Simulation summary

Formula; Symmetry; System; Theory; Remark; γ_surf [J/m^2]
NbPSe; Immm; (100) surface, 3.4 Å film; PBEsol; -; 1.0
(100)-oriented RhIr3 surface; I4/mmm, tetragonal; slab thickness = 7.6 Å; PET-MAD-S 1.6 (machine-learned potential); -; 2.9
(11-20)-oriented ordered Mg0.5Zn0.5Te surface; P3m1, trigonal; slab thickness = 13.4 Å; PBEsol; doubtful: it includes the strain energy of another functional's geometry; 0.3
(11-20)-oriented InAlGaP3 surface; P3m1, trigonal; slab thickness = 5.9 Å; PBEsol+D3(BJ); doubtful: it includes the strain energy of another functional's geometry; 1.1
(10-10)-oriented ZrN surface; P63/mmc, hexagonal; slab thickness = 11.1 Å; PBE; -; 1.5
(11-20)-oriented Zn3MgS2Se2 surface; P3m1, trigonal; slab thickness = 8.0 Å; PW91; doubtful: it includes the strain energy of another functional's geometry; 0.4
(11-20)-oriented PtCoSi4 surface; R-3m, rhombohedral; slab thickness = 5.9 Å; r2SCAN; doubtful: it includes the strain energy of another functional's geometry; 1.6
(110)-oriented GaInPt surface; F-43m, cubic; slab thickness = 8.8 Å; PBE; -; 0.8